First-principles data

amorphous In-Ga-Zn-O (In:Ga:Zn = 2:1:2), O atom (bonded to 2 In and 1 Ga; 3.83 Å from the defect) at interstitial H (charge +1; as a hydroxyl; nearest metals Ga at 2.4 Å, Zn at 2.4 Å, Ga at 2.9 Å, Zn at 3.0 Å and In at 3.3 Å); LAK on r2SCAN geometries (remark: such values missed their lab check; a learned potential made the glass); C_Q(¹⁷O) 5.43 MHz
gaseous GeMeCl2, name: dichloro(methyl)germanium; binary-encounter-Bethe (BEB) theory on Hartree-Fock orbitals with an ωB97M-V threshold (remark: this method missed its lab check); maximum total electron ionization cross section σ_max 12.2 Å²
α-Al2O3 (R-3c), Hf on Al's site next to interstitial H, charge -1, spin 1/2, about C1 symmetry, nucleus: O with 4 Al at 1.84 to 1.98 Å, 3.2 Å from the atom with the most spin; r2SCAN on HSE06 geometries (remark: in a test radical the isotropic part was over 25% off the all-electron value); isotropic ¹⁷O hyperfine constant A_iso -32.6 MHz; A_dip(¹⁷O) (A∥ = A_iso + 2A_dip) -2.31 MHz
reactant complex of the gas-phase abstraction Rh(Me-amd)(CO)2 + Br → Rh(CH3NC(CH3)NCH2)(CO)2 + HBr, doublet; Me-amd: N,N'-dimethylacetamidinate; ωB97X-D3(BJ); relative entropy at 298 K and 1 bar (vs. separated reactants) -129.3 J/(mol K); Rh–Br distance for the extra bond between the two reactants 2.58 Å; Mayer bond order (MBO) of the additional Rh–Br bond linking the reactants 0.86; overall charge on the first reactant's atoms by Hirshfeld (stockholder) partitioning 0.36 e; net spin population on the first reactant fragment 0.75
baddeleyite (ZrO2), pair made of carbon at the oxygen position and hafnium at the zirconium position, charge +3, spin 1/2, on the O site with 3 Zr at a mean 2.09 Å, about C1 symmetry, nucleus: O with 1 C at 1.39 Å and 3 Zr at 2.21 to 2.63 Å, 1.39 Å from the atom with the most spin; HSE; p-orbital spin population in the atom's PAW sphere 0.057 electrons
the reaction Mo((CH3)3CN)(N(CH3)2)2* → Mo(N(CH3)2)2* + (CH3)3CN* on Mo/Si-terminated tetragonal MoSi2(110); rev-vdW-DF2; Mo-N separation at the saddle point for the dissociating bond 2.83 Å; magnitude of the TS imaginary frequency with the slab atoms held fixed 123 cm-1; total net Bader charge of the adsorbed species in the TS geometry -1.08 e; ZPE(TS) − ZPE(reactant state) -0.04 eV
vacant O site near the interface between SiO2 and relaxed Si0.25Ge0.75(001), layer: amorphous SiO2, distance from interface 1: 3.1 Å, bonded atoms: 2 Si; HISS (remark: one site in one model; one charge is only metastable; not converged with the cell's size; the same calculation in HSE06 missed its lab check); ε(+2/+1) − E_VBM, Si0.25Ge0.75 -0.60 eV; ε(+2/0) − E_VBM, Si0.25Ge0.75 -1.57 eV; ε(+1/0) − E_VBM, Si0.25Ge0.75 -2.54 eV
a single Ir adatom at a close-packed step of Au(100); GGA-PBEsol (remark: the same calculation in r2SCAN+rVV10 missed its lab check on barriers; the adatom is metastable, as it's lower once it enters or rearranges the surface; it may sink or react before it hops; functionals disagree on its spin); Ed on the upper terrace (hop mechanism) 1.587 eV; hopping activation energy along the base of the step 0.877 eV; hopping barrier for interlayer transport down the step, measured from the upper-edge site 1.955 eV; ES barrier for descent by hopping, E_saddle(step) − E_saddle(terrace) 0.282 eV; Ea for step descent by exchange (initial state at the upper step edge) 0.205 eV; ES barrier for descent by exchange, E_saddle(step) − E_saddle(terrace) -1.468 eV
bond-breaking step CH2NH* → CH2* + NH* on the Al/Cu-terminated (101) slab of θ-CuAl2; harmonic transition-state theory on rev-vdW-DF2 (remark: this method missed its lab check on barriers); log10 of the forward rate constant in s⁻¹ at 200 °C 0.1; log10 of the forward rate constant in s⁻¹ at 300 °C 2.4; log10 of the forward rate constant in s⁻¹ at 400 °C 4.1; log10 of the reverse reaction rate per site in s⁻¹ at unit coverages and 300 °C -1.6; log10 γ at 300 °C, γ = reaction probability per gas-surface collision -1.3
an extra Y atom in amorphous SiOₓ with x = 1.5, charge +1, mean over cells; DD-PBE0 on r2SCAN geometries (remark: not checked against measurements; the glass is a bond-switching model; a lower path may be missing; the glass settles at the lowest site, which raises the barrier); barrier to diffuse 10 Å from its lowest-energy site 2.66 eV
reaction NiCp(NO)* → Ni(NO)* + (Cp)* on Ni-terminated δ-Ni2Si(100) (axes b < a < c) precovered with 3.8 Cl per nm², lateral cell area: 1.05 nm²; RPBE//rev-vdW-DF2 (remark: the layer rearranges into a higher form than its reference, and a lower one may exist; an adsorbate's ring lies on the surface, and has nearly left its metal; the barrier may be too high, as the path starts above the reactants' lowest state); barrier height from the adsorbed reactant to the transition state 1.03 eV
SiO2(101) (α-cristobalite, single SiOH: 4.9 nm⁻²), surface O atom (bonded to H and Si, and to Ga of the adsorbate; level with the adsorbate-free surface's top heavy atom) beside the adsorbed product of the step O-GaEt2* → O-Ga(CH2CH2)* + C2H6 (earlier: GaEt3 binds at O-H and loses Et as C2H6), 0.61 nm⁻² coverage; PBEsol ΔSCF on r2SCAN+rVV10 geometries (remark: its lab check passed, but had no case like this; the product may have lower forms); O 1s BE (vs. E_vac of the adsorbate-free surface, one-point calibration to experiment) 539.60 eV; O 1s core-level shift with respect to the substrate line 1.65 eV
breaking of the Si-O bond by H2O attack on Si(CH3)2(OH)-OH (a molecular model of low-k organosilicate) in aqueous media, +3 explicit H2O, pure H2O, associative; ωB97M-V/C-PCM//B3LYP-D4 (remark: this method missed its lab check); Gibbs free energy of association of the separated reactants into the reactant complex at 25 °C 9.6 kJ/mol; Gibbs free energy of the first transition state (Si-O bond formation and 3 H transfers) relative to the separated reactants at 25 °C 139.1 kJ/mol; Gibbs free energy of the first intermediate (adduct) relative to the separated reactants at 25 °C 118.0 kJ/mol; Gibbs free energy change from the separated reactants to the second intermediate, an adduct, at 25 °C 141.1 kJ/mol; Gibbs free energy of the third intermediate (adduct) relative to the separated reactants at 25 °C 119.2 kJ/mol; ΔG‡(TS4) vs. separated reactants, Si-O breaks, 3 H transfers, 25 °C 138.3 kJ/mol
amorphous In-Ga-Zn-O (In:Ga:Zn = 2:1:1), O atom (bonded to 2 Ga and 2 Zn at 1.87 to 2.31 Å), pristine structure from quench run 8; HSE06 on r2SCAN geometries (remark: such values missed their lab check; a learned potential made the glass); C_Q(¹⁷O) -3.16 MHz
Cl at the Σ5 (310)[001] symmetric tilt grain boundary in bcc W, one solute atom per 0.79 nm²; GGA-PBEsol (remark: the same calculation in r2SCAN missed its lab check); energy change on moving the solute from a substitutional site in bulk W to the most stable segregation site -2.04 eV
W-site As in free-standing 2H-WS2 single layer; HSE (remark: such values missed their lab check); double acceptor level (-/2-) above Ev 2.66 eV; double acceptor level (-/2-) below Ec -0.30 eV; (-1/-2) transition level referenced to vacuum -3.45 eV
TiZrPb2O6 (R3m, no. 160), scandium at the lead position, Wyckoff site 3a, coordination number 9 with O ligands, mean distance 2.77 Å, each chemical potential equal to the energy per atom of the pure element; HSE (remark: a hybrid suits this metal reservoir poorly; not checked against measurements); formation energy with the Fermi level at midgap -4.85 eV; favored charge state for the Fermi level at the gap center 1 e; formation energy (charge +1, Fermi level at VBM) -6.81 eV
wurtzite GaN (P63mc), B on Ga's site next to Sc on Ga's site, charge +1, spin 1/2, about Cs symmetry, nucleus: Ga with 4 N at 1.92 to 1.94 Å, 1.94 Å from the atom with the most spin, mean of 2 alike; HSE (remark: the isotropic part lacks core polarization); ⁶⁹Ga A-tensor eigenvalue of least magnitude -101 MHz; ⁶⁹Ga principal hyperfine coupling constant (second largest in magnitude) -102 MHz; ⁶⁹Ga principal hyperfine coupling constant (largest in magnitude) -104 MHz
β-Si3N4(0001) with 6.0 NH2 and 6.0 NH per nm², band of the antisymmetric C-H stretch of CH3 bonded to C (4 modes per cell) at the reacting site before the step N-Hf(NH2)(NEtMe)2* + NH3 → N-Hf(NH2)2(NEtMe)* + HNEtMe (earlier: Hf(NEtMe)4 binds at N-H and loses NEtMe as HNEtMe, then NH3 replaces the grafted group's NEtMe with NH2, releasing HNEtMe), 1.5 nm² cell; r2SCAN+rVV10; avg. bond length (stretching bonds) 1.094 Å; bond-projected interatomic force constant in Cartesian coordinates 29.5 eV/Å²
rutile SnO2, cobalt at the tin position, total spin moment of 2 μB in the +1 charge state and 1 μB in the 0 charge state; r²SCAN (remark: the spin is unsure; one charge would lose its carrier to a band; from an extrapolated curve; such barriers missed their lab check, and real ones can be far lower); non-radiative electron-capture barrier by Marcus theory, starting from charge state +1 0.81 eV; Marcus barrier for hole capture in charge state 0 0.16 eV
CaMgSi2O6 with an amorphous structure, reaction Mg-O + NH3 → Mg-NH2 + H-O of one molecule with one Mg-O bond, one 1.99 Å bond picked as representative, attacked Mg with 5 O and leaving O with 1 Si + 1 Mg + 1 Ca at 101°/114° to the bond; r2SCAN+rVV10 (remark: this method missed its lab check on reaction energies; a learned potential made the glass; other bonds change too; the search is unsure in glasses with a metal; the product is barely a minimum); ΔEr with respect to the isolated gas molecule and the empty glass host (exothermic if < 0) 1.83 eV
Cl/1H-MoS2 (one Cl atom, free-standing monolayer, one top-side V_S); r2SCAN+rVV10 (remark: bonds of the sheet break open; new bonds form within the sheet; the guest pulls one of the sheet's atoms from its place; the atom probably desorbs more easily than it passes); zero-point correction to the barrier to pass through the sheet from where it lands (from above) 0.00 eV
glassy Ga2O3, O atom (neighbours Ga at 1.81 Å (which has 4 O), Ga at 1.84 Å (4 O), Ga at 1.95 Å (4 O)), sample 7, generated by quenching, no defect introduced, smeared by 1 eV, energy axis anchored to the peak position measured for ZnO; r2SCAN with half a core hole (remark: not checked against measurements; a learned potential made the glass); O K-edge absorption cross section at the 1st of 2 peaks 1.20 Mb; O K-edge absorption cross section at the 2nd of 2 peaks 1.30 Mb
W diffusion along the (11-23)[1-100] symmetric tilt grain boundary in hcp Ru; r²SCAN (remark: this method missed its lab check); ΔE_sub of W relative to the most stable W state there 0.00 eV; energy of the W–vacancy complex on Ru sites above the most stable W configuration there 1.65 eV; E(W interstitial or interstitialcy) − E(most stable W state there) 1.75 eV
B on the Si site near the interface of SiO2 on Si(001), z = 7.8 Å into Si, with z = 0 at interface 1; HISS (remark: one site in one model; shallow levels aren't counted); Fermi-level-independent charge state within the band gap of Si -1 e
Bi3SbTe6 (R-3m, no. 166), molybdenum in an interstitial position, alloy with ordered site occupancies, growth conditions best suited to forming the defect, μ_Mo − μ_Mo(elemental) = -0.48 eV; r2SCAN+rVV10 with HSE06 band edges (remark: a lower state may be missing; not checked against measurements); formation energy with the Fermi level at midgap 2.20 eV
indium gallium oxide (amorphous, 3 In per 1 Ga), nearest metal to an H on metal at an O vacancy holding one H (charge -1; with two electrons trapped on metals); LAK on r2SCAN geometries (remark: such values missed their lab check, which had only other elements; a learned potential made the glass; most sites may ionize in a larger cell; some sites aren't minima in HSE06; most sites are probably less stable than at charge +1); absolute value of C_Q(¹¹⁵In), averaged over 7 In-occupied sites 295 MHz; min abs(C_Q) for ¹¹⁵In over 7 sites where that atom is In 76 MHz; ¹¹⁵In C_Q magnitude (max. of 7 In sites) 593 MHz; 1σ variation over 7 In sites in the unsigned ¹¹⁵In NMR quadrupolar coupling C_Q 165 MHz; mean magnitude of the nuclear quadrupole coupling constant C_Q of ¹¹⁵In over the 3 sites bonded to 4 O and 1 H 308 MHz; mean magnitude of the nuclear quadrupole coupling constant C_Q of ¹¹⁵In over the 4 sites bonded to 5 O and 1 H 286 MHz
interstitial H near the interface of Si2N2O on Si(001), 8.4 Å into the Si from interface 1, bonded to 2 Si at charge +1, bonded to 1 Si at charge -1; HSE (remark: one site in one model); total spin magnetisation in charge state +1 0.00 Bohr magnetons; minimum bond length at the H atom (H–Si bond), charge state +1 1.596 Å; IAO charge on the hydrogen atom (q = +1) -0.12 e
NH2NH* dissociation to NHNH* + H* at the (111) surface of platinum; harmonic transition-state theory on r2SCAN+rVV10//rev-vdW-DF2 (remark: the same calculation in rev-vdW-DF2 missed its lab check on barriers); log10 of the forward rate constant in s⁻¹ at 200 °C 4.5; log10 of the forward rate constant in s⁻¹ at 300 °C 6.1; log10 of the forward rate constant in s⁻¹ at 400 °C 7.2; log10 of the reverse reaction rate per site in s⁻¹ at unit coverages and 300 °C 6.9
silicon dangling bond back-bonded to three nitrogen atoms near the interface of Si3N4 with the (1-100) surface of GaN, z = 5.0 Å into amorphous Si3N4, with z = 0 at interface 2; r²SCAN (remark: one site in one model; shallow levels aren't counted); stable charge state across the GaN band gap 1 e
P transport along the coincidence interface of Cu(111) with β-Si3N4(0001), periodic interface cell with 9:1 surface cells, 0° between the lattices, Si3N4 strain -0.3% × -0.3%; RPBE (remark: the same calculation in r2SCAN missed its lab check; an idealized interface); ΔE_sub of P relative to the most stable P state there 0.00 eV; energy of the P–vacancy complex on Cu sites above the most stable P configuration there 0.42 eV; E(P interstitial or interstitialcy) − E(most stable P state there) 0.07 eV
monoclinic HfO2 (P2_1/c, no. 14), pair made of sulfur at the oxygen position and yttrium at the hafnium position, charge +3, on the O site with 3 Hf at 2.04 to 2.14 Å, atom: S with 3 O at 1.64 to 2.02 Å, 3 Hf at 2.52 to 3.03 Å and 1 Y at 3.09 Å, part of the defect; PBEsol ΔSCF on r2SCAN geometries (remark: such values missed their lab check, which had only other elements); S 2p XPS chemical shift vs. S on the O site (q = 0) 5.37 eV